Calculations on a (100) thin film of Al1 Ba1 Ga1 Te4 (about 8 Å thick, orientation given in the ordered crystal's axes, with sulfur in place of the outermost tellurium) with r2SCAN yield an ionisation energy of 5.72 eV.

Calculations on Zr_Ba in tetragonal Ba4 Bi1 Se2 (space group I41/amd, no. 141) (on 1 of 16 sublattice sites) with PBEsol yield an electronic density of states near the Fermi level (within about 0.4 eV) of 0.684 states/eV per atom.

With vdW-DF-cx, we obtain for neutral B_i in orthorhombic Hf2 Ir1 O8 W1 (space group Cmmm, no. 65) (24-atom host supercell, chemical potentials taken from the elemental phases) (remark: doubtful: it includes the strain energy of another functional's geometry) a defect formation enthalpy ΔH_f of 0.34 eV.

With HSE06, we obtain for tetragonal Fe2 Ni1 Pd5 (space group I4/mmm, no. 139) (remark: doubtful: it includes the strain energy of another functional's geometry) a Ni3Fe–Pd3Fe mixing energy (Pm-3m endmembers as reference) of 13.30 meV/atom.

With r2SCAN, we obtain for an orthorhombic dimolybdenum nitride(100) slab (space group Pmmn, no. 59) (7.2 Å thick film) a ⟨d_NN⟩ of 2.086 Å, a slab thickness d between the centres of the outermost atoms of 6.056 Å and a shortest interatomic contact of 1.969 Å.

Calculations on the (100) surface of Sc4AsS3 (space group I4/mmm) (5.2 Å film) with HSE06 yield a theoretical electronic band gap of 0.00 eV.

Calculations on Mn substituting for In (site 2 of 2) in In2Te5 (space group P1) (1 in 8) with SOGGA yield a net spin magnetisation per cell of 3.996 μB and a max. atomic spin moment m_s of 3.835 μB.

With r2SCAN, we obtain for neutral V_Cd in monoclinic Ca1 Cd2 Cs2 S4 (space group C2/m, no. 12) (36-site supercell) (remark: doubtful: the moment doesn't fit the electron count, so bands are partly filled on this k-mesh) a theoretical maximum gap around the Fermi energy of 2.520 eV and a theoretical highest occupied to lowest unoccupied eigenvalue gap of 0.000 eV.

Calculations on Mn_V in rhombohedral C4 Mo1 Ti2 V1 (space group R3m, no. 160) (on 1 of 4 sublattice sites) with r2SCAN yield a unit-cell parameter a of 3.036 Å, a c of 29.68 Å, a ⟨d_NN⟩ (dopant site, 6-fold coordination) of 2.088 Å and a per-atom volume change ΔV/V_0 of 0.138 %.

Calculations on trigonal Bi1 Ca1 O6 Sb1 (space group P312, no. 149) with LDA yield a CaBi2O6–CaSb2O6 mixing energy (P-31m endmembers as reference) of 3.786 meV/atom.

Calculations on a tetragonal Be2 Ge1 P4 Sn1(100) slab (space group I-4, no. 82) (10.5 Å thick film) with PBEsol (remark: doubtful: the cells may differ in a second way, such as a distortion that only some of them made, so their differences needn't come from the stated change) yield an electron affinity χ of 4.34 eV.

Calculations on a tetragonal Bi1 Ta1 Ti2(110) slab (space group P4/mmm, no. 123) (12.3 Å thick film) with PET-OMAD-S (machine-learned potential) yield a surface formation energy of 1.29 J/m².

Calculations on tetragonal Mg1 Sc1 Y2 (space group P4/mmm, no. 123) with LDA yield a theoretical electronic band gap of 0.00 eV.

With MS-B86bl, we obtain for tetragonal Ba1 Ga2 In6 (space group P4/mmm, no. 123) an average volume per atom of 26.4 Å³/atom.

Calculations on a rhombohedral Cs1 F6 Re1(11-20) slab (space group R-3, no. 148) (12.1 Å thick film) with HSE06 yield a max. atomic spin moment m_s of 1.149 μB.

Calculations on Ni substituting for Pt in L12 Fe3Pt (space group Pm-3m) (1 in 8) with HSE06 (remark: doubtful: it includes the strain energy of another functional's geometry) yield a ΔE_sub of 0.22 eV.